## TiRhP (10-10) surface (P-62m), 21.5 Å thick layer
HSEsol results
work function φ: 3.74 eV

## TaWMoSi6 (110) surface (I4mm), 9.1 Å thick layer
MS-B86bl results
work function φ: 4.10 eV